crystal & space group & system & functional & result \\
\hline
Ti2ScO5 & Cc, monoclinic & - & r2SCAN+U & theoretical density 4.07 g cm⁻³; ΔE vs. competing phases 18 meV atom⁻¹ \\
W9Ti7In8N16 & P4/nmm, tetragonal & spin-restricted & r2SCAN meta-GGA & ΔHf -0.85 eV/atom \\